First-principles data

cubic V2U (No. 227), Va_{U}⁰ defect, cell size N_atoms = 24 / HSE06 / density of states within about 0.4 eV of the Fermi level 1.157 states/eV per atom
CoAuSn4, (10-10) film, about 8 Å thick ({211} on the underlying cubic axes), with In for the outermost Sn / r²SCAN (remark: doubtful: a label or description may not fit the structure that was computed) / work function 4.32 eV
Si2GeSn (P2/m), Al substituting for Si (next to 1 Ge and 3 Si), 1 in 16 / r²SCAN / substitution energy -0.39 eV
CuMnBiSe3 (P21/m), (001) surface, 16.5 Å film / HSE06 (remark: not the ground state) / net magnetic moment 0.83 μB/atom